Computed values

Calculations on the (001) surface of FeAl4Si (I4/mcm) (no spin) with DFT (r2SCAN) yield a work function of 5.02 eV.

Calculations on the (0001) face of InAs₂Te₄ (R3̄m, rhombohedral) with r2SCAN+rVV10 yield a work function of 4.58 eV.

Calculations on the (100) face of TiPtSi (Pnma, orthorhombic) with DFT (r2SCAN) yield a work function of 3.12 eV.

Calculations on the (001) face of Sc₂SbO (Pmmn, orthorhombic) with DFT (r2SCAN) yield a work function of 3.24 eV.

Calculations on the (001) face of HoCoSi₂ (Cmcm, orthorhombic) (non-spin-polarized) with DFT (r2SCAN) yield a work function of 4.18 eV.

Calculations on the (211) surface of YB6 (Pm-3m) with DFT (r2SCAN) yield a work function of 4.42 eV. When YB6 (Pm-3m) is measured, the work function is 2.22 eV (extrapolated to 0 K; increases linearly with temperature, thermionic emission).

Calculations on the (110) face of Zr₂N (P4₂/mnm, tetragonal) with DFT (r2SCAN) yield a work function of 3.32 eV.

Calculations on the (121) face of FeAu₄ (I4/m, tetragonal) with DFT (r2SCAN) yield a work function of 4.98 eV.

With DFT (r2SCAN), we obtain for the (201̄) face of Fe₈Co₂Ga (C2/m, monoclinic) a work function of 4.59 eV.

Calculations on the (114) face of Sc₃TaRu₄ (I4/mmm, tetragonal) with DFT (r2SCAN) yield a work function of 4.14 eV.

Calculations on the (100) face of Ca₂LaGeN (P4/mmm, tetragonal) with DFT (r2SCAN) yield a work function of 1.78 eV.

Calculations on the (111) face of HfZrSb (P4/nmm, tetragonal) with DFT (r2SCAN) yield a work function of 3.79 eV.

With DFT (r2SCAN), we obtain for the (101) face of Ca₂Pt₂Ge (C2/c, monoclinic) a work function of 3.28 eV.

Calculations on the (101̄2) face of Ti₄GeC₃ MAX phase with DFT (r2SCAN) yield a work function of 3.53 eV.

With r2SCAN+rVV10, we obtain for the (170) face of Zr₂CuGe₄ (Cmcm, orthorhombic) a work function of 4.37 eV.

With DFT (r2SCAN), we obtain for the (101̄4) face of Y₂CTe (R3̄m, rhombohedral) a work function of 3.64 eV.

Calculations on the (202̄5) face of La₂Pd₃Si (R3̄m, rhombohedral) with DFT (r2SCAN) yield a work function of 2.86 eV.

Calculations on the (11-22) surface of ZrTi2 (P6/mmm) with DFT (r2SCAN) yield a work function of 3.72 eV.

With DFT (r2SCAN), we obtain for the (203̄) face of NiRhB (C2/m, monoclinic) (non-spin-polarized) a work function of 5.03 eV.

With DFT (r2SCAN), we obtain for the (0001) face of Fe₃Co₄Ga (R3̄m, rhombohedral) a work function of 4.60 eV.

Calculations on the (010) surface of CaRhBi (Pnma) with r2SCAN+rVV10 yield a work function of 3.69 eV.

With DFT (r2SCAN), we obtain for the (100) face of HfTiN (Cmmm, orthorhombic) a work function of 3.62 eV.

With DFT (r2SCAN), we obtain for the (110) face of Nb₃Cu (P4/nmm, tetragonal) a work function of 4.53 eV.

Calculations on the (110) face of Tb₂RhIr (Fm3̄m, cubic) with DFT (r2SCAN) yield a work function of 3.57 eV.